Simulation summary

MoO2(acac)2* → MoO(acac)2* + O* on Mo(110), H precoverage 4.6 nm⁻², 1.75 nm² cell, acac: acetylacetonate by rev-vdW-DF2 -> Mo-O distance in the transition state (breaking bond) 2.91 Å, magnitude of the transition state's imaginary frequency (rigid slab) 139 cm-1, net Bader charge on the adsorbate in the transition state -2.60 e, zero-point correction to the forward barrier -0.03 eV